Computed values

compound; case; theory; remark; result
(-111)-oriented monoclinic ZrO2 after surface hydroxylation (4.5 × 10¹⁴ OH/cm² in bridging sites); "O atom (bonded to C; accepting an H bond from O) of intact adsorbed CoCp(CO)2, coverage 0.75 per nm²"; r2SCAN on r2SCAN+rVV10 geometries; -; "Q_Bader of O (ground state) -1.18 e; Bader charge on O in the core-hole state, including the charge of the hole -0.71 e; ΔN_Bader of the adsorbate (core-hole state minus ground state, overestimates charge transfer) 0.10"
hydroxylated (0001) surface of hexagonal La2O3 with 10.0 OH groups per nm²; "surface O atom (bonded to 3 La, and to Mo of the adsorbate; 0.3 Å below the adsorbate-free surface's top heavy atom) beside intact adsorbed MoF6, coverage 0.83 per nm²"; r2SCAN on r2SCAN+rVV10 geometries; "one of several forms of this termination; the surface is metastable, as it has a lower form; a bond of the surface opens; a little less sure, as it converged slowly"; Bader charge on O in the core-hole state, including the charge of the hole -0.66 e